DFT results

When the aqueous cleavage of the Ti-O bond of Ti(OH)3-OTi(OH)3 (a cluster model of TiO2) by NH2OH (by its O) (3 further explicit waters, etchant at 1 mol/L, an alternative to the lowest path found, a path on which the metal first binds the new group) is calculated with PBE0-D3(BJ)/SMD//B3LYP-D4 (remark: this method missed its lab check; the metal has fewer neighbors than in many solids, so may react far more easily than its film; the metal may hold too few waters; ωB97M-V's barriers on metals are below measured ones; forms with a further bridge, which can be much lower, were left out), the ΔG‡ at 25 °C (maximum rise in G from the reactants or any prior minimum) is 44.0 kJ mol⁻¹.

We ran r2SCAN-D4/SMD//B3LYP-D4 on the H3PO4-aided reaction of Si(NH2)2(OH)-N(SiH3)2 (SiN cluster model) with liquid water to break the Si-N bond (3 extra explicit H2O, [etchant] = 1 M, associative pathway) (remark: this method missed its lab check; probably overstates the barrier, as another protonated group would leave first; ωB97M-V's Si-N barriers are far below those from measured etch rates) and found that its ΔG‡ at 25 °C (maximum rise in G from the reactants or any prior minimum) is 56.7 kJ mol⁻¹ and its log10 k (Eyring, per bond, k in s⁻¹, 25 °C, 1 M etchant) is 2.9.

When the aqueous cleavage of the B-N bond of B(OH)2-NHB(NH2)2 (a cluster model of boron nitride) by HF with H3O⁺ (extra explicit H2O: 3, etchant: 1 mol/L, preassociated, mechanism: associative) is calculated with ωB97M-V/SMD//B3LYP-D4 (remark: this method missed its lab check), the ΔG‡ at 25 °C (maximum rise in G from the reactants or any prior minimum) is 38.8 kJ mol⁻¹ and the log₁₀(k_TST/s⁻¹) per bond (25 °C, [preassociated etchant] = 1 M) is 6.0.

We ran ωB97M-V/C-PCM//B3LYP-D4 on cleavage of the Si–O bond in Si(CH3)3-OSiH3, a molecular model of low-k organosilicate glass, by aqueous NH3 (3 extra explicit H2O, [etchant] = 1 M, associative pathway) (remark: this method missed its lab check) and found that its ΔG‡ at 25 °C (maximum rise in G from the reactants or any prior minimum) is 124.2 kJ mol⁻¹ and its log10 k (Eyring, per bond, k in s⁻¹, 25 °C, 1 M etchant) is -9.0.

We ran DLPNO-CCSD(T)/CBS//B3LYP-D4 plus ωB97M-V/SMD solvation on the aqueous cleavage of the Si-Si bond of Si(SiH3)(OH)F-SiH3 (a cluster model of silicon) by HF2⁻ (3 further explicit waters, etchant at 1 mol/L, an alternative to the lowest path found, associative path) (remark: this method missed its lab check) and found that its ΔG‡ at 25 °C (maximum rise in G from the reactants or any prior minimum) is 58.9 kJ mol⁻¹.

We ran ωB97M-V/SMD//B3LYP-D4 on the aqueous cleavage of the In-O bond of In(OH)2(H2O)-OIn(OH)2(H2O) (a cluster model of In2O3) by H2PO4⁻ (3 further explicit waters, etchant at 1 mol/L, an alternative to the lowest path found, a path on which the metal first binds the new group) (remark: this method missed its lab check; rough, as a constrained structure stands in for a saddle; the metal has fewer neighbors than in many solids, so may react far more easily than its film; the metal may hold too few waters; ωB97M-V's barriers on metals are below measured ones; forms with a further bridge, which can be much lower, were left out) and found that its ΔG‡ at 25 °C (maximum rise in G from the reactants or any prior minimum) is 46.8 kJ mol⁻¹.

When the cleavage of the Si–Si bond in the Si cluster model Si(SiH3)2(OH)-SiH3 by aqueous HF2⁻ (4 extra explicit H2O, [etchant] = 1 M, associative pathway) is calculated with ωB97M-V/SMD//B3LYP-D4 (remark: this method missed its lab check), the ΔG‡ at 25 °C (maximum rise in G from the reactants or any prior minimum) is 72.6 kJ mol⁻¹, the log10 k (Eyring, per bond, k in s⁻¹, 25 °C, 1 M etchant) is 0.1 and the common logarithm of the per-bond second-order rate constant k2 in L mol⁻¹ s⁻¹ (Eyring theory, 25 °C, infinite dilution) is 0.1.

When the oxidation of the Si–Ge bond in the SiGe cluster model Si(GeH3)2F-GeH3 by H2O2 in aqueous solution (stepwise oxidative pathway, 1 M etchant, 3 added explicit waters) is calculated with PBE0-D3(BJ)/SMD//B3LYP-D4 (remark: this method missed its lab check; ωB97M-V's barriers for Ge and SiGe are far above those from measured etch rates), the ΔG‡ at 25 °C (maximum rise in G from the reactants or any prior minimum) is 84.2 kJ mol⁻¹ and the log10 k (Eyring, per bond, k in s⁻¹, 25 °C, 1 M etchant) is -2.0.

When the aqueous cleavage of the Si-N bond of Si(NH2)3-NH2 (a cluster model of silicon nitride) by water (helped by F⁻) (3 further explicit waters, etchant at 1 mol/L, associative path) is calculated with LC-ωPBE-D3(BJ)/SMD//B3LYP-D4 (remark: this method missed its lab check; ωB97M-V's Si-N barriers are far below those from measured etch rates), the ΔG‡ at 25 °C (maximum rise in G from the reactants or any prior minimum) is 92.1 kJ mol⁻¹ and the log10 k (Eyring, per bond, k in s⁻¹, 25 °C, 1 M etchant) is -3.3.

When the reaction of the silicon oxynitride model cluster Si(OSiH3)3-NHSiH3 with HF and H3O⁺ in water to break the Si–N bond (extra explicit H2O: 3, etchant: 1 mol/L, preassociated, mechanism: associative) is calculated with ωB97M-V/SMD//B3LYP-D4 (remark: this method missed its lab check; ωB97M-V's Si-N barriers are far below those from measured etch rates), the ΔG‡ at 25 °C (maximum rise in G from the reactants or any prior minimum) is 34.5 kJ mol⁻¹ and the log₁₀(k_TST/s⁻¹) per bond (25 °C, [preassociated etchant] = 1 M) is 6.8.

We ran LC-ωPBE-D3(BJ)/SMD//B3LYP-D4 on the reaction in water in which HF, acting with HCl, cleaves the Si–O bond of a SiF3-OSiH3 cluster used to model SiO2 (extra explicit H2O: 3, etchant: 1 mol/L, preassociated, mechanism: associative) (remark: this method missed its lab check) and found that its ΔG‡ at 25 °C (maximum rise in G from the reactants or any prior minimum) is 44.6 kJ mol⁻¹ and its log₁₀(k_TST/s⁻¹) per bond (25 °C, [preassociated etchant] = 1 M) is 5.0.

When the aqueous cleavage of the Si-O bond of Si(OH)2(O⁻)-OSiH3 (a cluster model of SiO2 in an alkali) by OH⁻ (3 extra explicit H2O, [etchant] = 1 M, associative pathway) is calculated with ωB97M-V/C-PCM//B3LYP-D4 (remark: this method missed its lab check; continuum solvation is poor at so high a charge), the ΔG‡ at 25 °C (maximum rise in G from the reactants or any prior minimum) is 53.2 kJ mol⁻¹ and the log10 k (Eyring, per bond, k in s⁻¹, 25 °C, 1 M etchant) is 3.5.

When Ge–O bond breaking by HF(aq) in the oxide of SiGe modeled as a GeF3-OSiH3 cluster (3 extra explicit H2O, [etchant] = 1 M, associative alternative to the lowest pathway found) is calculated with ωB97M-V/C-PCM//B3LYP-D4 (remark: this method missed its lab check; rough, as a constrained structure stands in for a saddle), the ΔG‡ at 25 °C (maximum rise in G from the reactants or any prior minimum) is 47.2 kJ mol⁻¹.

When the HF-promoted aqueous-phase hydrolysis of the Si-O linkage in the Si(OSiH3)F2-OSiH3 cluster representing SiO2 (3 extra explicit H2O, [etchant] = 1 M, associative pathway) is calculated with PBE0-D3(BJ)/SMD//B3LYP-D4 (remark: this method missed its lab check), the ΔG‡ at 25 °C (maximum rise in G from the reactants or any prior minimum) is 63.5 kJ mol⁻¹ and the log10 k (Eyring, per bond, k in s⁻¹, 25 °C, 1 M etchant) is 1.7.

We ran LC-ωPBE-D3(BJ)/SMD//B3LYP-D4 on HF2⁻-mediated Si–O bond scission in the SiO2 model cluster Si(OH)F2-OSiH3 in water (no further explicit waters, etchant at 1 mol/L, associative path) (remark: this method missed its lab check; with so few waters the separated reactants lie too high, so the etchant seems too reactive) and found that its ΔG‡ at 25 °C (maximum rise in G from the reactants or any prior minimum) is 48.9 kJ mol⁻¹ and its log10 k (Eyring, per bond, k in s⁻¹, 25 °C, 1 M etchant) is 4.2.

When the aqueous cleavage of the B-N bond of B(OH)2-NHBH2 (a cluster model of boron nitride) by H3PO4 (3 extra explicit H2O, [etchant] = 1 M, associative pathway) is calculated with PBE0-D3(BJ)/SMD//B3LYP-D4 (remark: this method missed its lab check), the ΔG‡ at 25 °C (maximum rise in G from the reactants or any prior minimum) is 78.4 kJ mol⁻¹ and the log10 k (Eyring, per bond, k in s⁻¹, 25 °C, 1 M etchant) is -0.9.

We ran ωB97M-V/C-PCM//B3LYP-D4 on the aqueous cleavage of the Hf-O bond of Hf(OH)3-OZr(OH)3 (a cluster model of doped or mixed HfO2) by HF2⁻ (with 3 extra explicit water molecules and 1 M etchant, route where the new group first attaches to the metal) (remark: this method missed its lab check; the metal has fewer neighbors than in many solids, so may react far more easily than its film; the metal may hold too few waters; ωB97M-V's barriers on metals are below measured ones; forms with a further bridge, which can be much lower, were left out) and found that its ΔG‡ at 25 °C (maximum rise in G from the reactants or any prior minimum) is 70.8 kJ mol⁻¹ and its log10 k (Eyring, per bond, k in s⁻¹, 25 °C, 1 M etchant) is 0.4.

We ran ωB97M-V/SMD//B3LYP-D4 on the aqueous cleavage of the Al-O bond of Al(OH)2(H2O)-OAl(OH)2(H2O) (a cluster model of Al2O3) by water (helped by NH3) (3 further explicit waters, etchant at 1 mol/L, hydrolysis) (remark: this method missed its lab check; the metal has fewer neighbors than in many solids, so may react far more easily than its film; the metal may hold too few waters; ωB97M-V's barriers on metals are below measured ones; forms with a further bridge, which can be much lower, were left out) and found that its ΔG‡ at 25 °C (maximum rise in G from the reactants or any prior minimum) is 38.3 kJ mol⁻¹ and its log10 k (Eyring, per bond, k in s⁻¹, 25 °C, 1 M etchant) is 6.1.

When the aqueous cleavage of the B-O bond of B(OH)2-OSi(OH)3 (a cluster model of borosilicate glass) by water (helped by H2PO4⁻) (3 extra explicit H2O, [etchant] = 1 M, associative pathway) is calculated with LC-ωPBE-D3(BJ)/SMD//B3LYP-D4 (remark: this method missed its lab check), the ΔG‡ at 25 °C (maximum rise in G from the reactants or any prior minimum) is 26.5 kJ mol⁻¹ and the log10 k (Eyring, per bond, k in s⁻¹, 25 °C, 1 M etchant) is 8.1.

We ran r2SCAN-D4/SMD//B3LYP-D4 on the aqueous cleavage of the Sb-O bond of Sb(OH)2-OSb(OH)2 (a cluster model of the native oxide of a III-V compound of Sb) by HF (3 further explicit waters, etchant at 1 mol/L, associative path) (remark: this method missed its lab check) and found that its activation free energy at 25 °C (largest rise from the reactants or any earlier minimum, on or off the pathway) is 29.3 kJ mol⁻¹ and its log10 k (Eyring, per bond, k in s⁻¹, 25 °C, 1 M etchant) is 7.7.

We ran ωB97M-V/SMD//B3LYP-D4 on the Ge-Si oxidation reaction of GeH(GeH3)2-SiH3 (a molecular model of SiGe) with aqueous peroxyacetic acid (concerted oxidation with 3 additional explicit waters, etchant concentration 1 mol L⁻¹) (remark: this method missed its lab check; ωB97M-V's barriers for Ge and SiGe are far above those from measured etch rates) and found that its ΔG‡ at 25 °C (maximum rise in G from the reactants or any prior minimum) is 110.3 kJ mol⁻¹, its log10 k (Eyring, per bond, k in s⁻¹, 25 °C, 1 M etchant) is -6.5 and its common logarithm of the per-bond second-order rate constant k2 in L mol⁻¹ s⁻¹ (Eyring theory, 25 °C, infinite dilution) is -6.5.

We ran r2SCAN-D4/SMD//B3LYP-D4 on the SiON wet-etch step in which HF cleaves the Si-O bond of the model cluster SiF3-OSi(NH2)3 in water (3 extra explicit H2O, [etchant] = 1 M, associative alternative to the lowest pathway found) (remark: this method missed its lab check) and found that its ΔG‡ at 25 °C (maximum rise in G from the reactants or any prior minimum) is 36.8 kJ mol⁻¹.

We ran r2SCAN-D4/SMD//B3LYP-D4 on the cleavage of the Ge–Si bond by NH3 in water for the Ge(SiH3)(OH)2-SiH3 cluster model of SiGe (3 additional explicit water molecules, 1 M etchant, direct pathway without adduct formation) (remark: this method missed its lab check; ωB97M-V's barriers for Ge and SiGe are far above those from measured etch rates) and found that its ΔG‡ at 25 °C (maximum rise in G from the reactants or any prior minimum) is 137.0 kJ mol⁻¹ and its log10 k (Eyring, per bond, k in s⁻¹, 25 °C, 1 M etchant) is -11.2.

We ran r2SCAN-D4/SMD//B3LYP-D4 on F⁻-induced Si–N bond scission in SiF3-NHSiH3 (a cluster representing silicon nitride) in water (3 extra explicit H2O, [etchant] = 1 M, associative alternative to the lowest pathway found) (remark: this method missed its lab check; ωB97M-V's Si-N barriers are far below those from measured etch rates) and found that its ΔG‡ at 25 °C (maximum rise in G from the reactants or any prior minimum) is 54.1 kJ mol⁻¹.